Computed values

Crystal; Space group; Case; Method; Work function φ [eV]
V5Si; Cmmm; (110) facet, outermost layer Si, subsurface V; r²SCAN; 4.79
NdNi2In; Pmma; (100) facet, outermost layer half a plane of Ni, subsurface NdNiIn; r²SCAN; 3.67
Pd5Se; C2/m; (21-1) facet, outermost layer Pd, subsurface Pd3Se; r²SCAN; 5.02
YbZnIn; P63/mmc; (11-24) surface, ending in YbZnIn over YbZnIn; r²SCAN; 3.49
Sc4Ru3Al; R-3m; (0001) facet, outermost layer half a plane of Al, subsurface Sc; r²SCAN; 3.70
Ag2CuGeS4; I-4; (001) facet, outermost layer Ag (out of AgCu), subsurface 2 S; r²SCAN; 5.80
HfTi2O; Cmmm; (010) facet, outermost layer HfO, subsurface Ti; r²SCAN; 3.20
La2Ti3VO10; I-4m2; (103) facet, outermost layer LaO, subsurface TiO2; r²SCAN; 2.32